Calculated properties

The reaction Ti(NMe2)4 → C8H23N4Ti* + H* (by C-H scission; Ti(NMe2)4 = tetrakis(dimethylamido)titanium) at a full inhibitor layer of (dimethylamino)trimethylsilane (bound by SiMe3(NMe2) → SiC5H14N* + ½ H2; 1.9 per nm²) on clean Ru(0001) (1.57 nm² cell) was studied in r2SCAN+rVV10 (remark: the inhibitors move aside, over an unknown barrier), where its partial charge of the reacting Ru atom at the transition state from Bader analysis equals 0.07 e, its partial charge of the reacting C atom at the transition state from Bader analysis equals 0.24 e and its partial charge of the reacting H atom at the transition state from Bader analysis equals -0.07 e.